Simulation summary

We ran PBEsol0 on diamond cubic silicon (Fd-3m, #227) and found that its theoretical Eg^dir is 3.955 eV. Experiment gives it a smallest direct gap of 3.4 eV (diamond, approximate). When Al2AsSb (R3m) is calculated with rSCAN (remark: doubtful: it includes the strain energy of another functional's geometry), the enthalpy of formation is -0.41 eV/atom.